Simulation summary

compound; symmetry; case; method; remark; result
monoclinic MgCd2HgTe4; Pm; -; DFT (PBEsol); -; softest optical mode frequency at q = 0 (negative if unstable) 21.47 cm-1
monoclinic C5Si3; Pm; -; DFT (PBEsol); -; computed band-gap energy 1.66 eV
tetragonal CsRbGeCl4; I4mm; -; HSE06 hybrid DFT; -; computed direct gap E_g,dir 2.325 eV
D022 TaPd3; I4/mmm; +3% biaxial strain in the (001) plane, other dimensions held; HSE06 hybrid DFT; without LO-TO splitting; top zone-centre optical mode 187 cm-1